crystal & space group & functional & result \\
\hline
KFe2SbO5 & P2/c & r2SCAN+U & E(lowest non-FM order) − E(FM) -290.8 meV per magnetic atom \\
Sc2Fe3Co & P6_3/mmc & r2SCAN & D_calc 6.02 g/cm³; decomposition energy (negative if stable) 22 meV atom⁻¹; E_coh per atom 4.69 eV/atom; DOS at the Fermi level 0.37 per eV per atom \\